Computed values

Crystal  Case  Theory  Remark  Result
GaN  vacancy–Ge defect pair (v(Ga)–Ge(Ga)), net magnetization 1 μB (q = -1), 0 μB (q = -2)  r2SCAN + one-dimensional multiphonon theory with HSE06 coupling  such values missed their lab check badly, and real capture can be far faster  direct MPE electron capture cross section at 300 K (initial charge -1) 7e-19 cm²
hexagonal La2O3  substitutional Ti on the La site (Ti(La)), overall spin moment 1 μB when the defect charge is 0, 0 μB when it is -1, metastable arrangement when it is 0  DD-r2SCAN + one-dimensional multiphonon theory with HSE06 coupling  the spin is unsure; a lower electronic state was found; one vibration describes it poorly; such values missed their lab check badly, and real capture can be far faster  direct MPE electron capture cross section at 300 K (initial charge 0) 2.7e-17 cm²